formula & symmetry & functional & 3d-projected electron count per Zn site in the occupied bands & occupied Zn 3d band center relative to the valence band maximum [eV] & 5s-projected electron count per In site in the occupied bands & occupied In 5s band center relative to the valence band maximum [eV] & 5p-projected electron count per In site in the occupied bands & occupied In 5p band center relative to the valence band maximum [eV] \\
\hline
Zn$_2$InGaO$_5$ & #194 & r2SCAN meta-GGA & 9.9 & -4.07 & 0.6 & -4.69 & 0.7 & -3.08 \\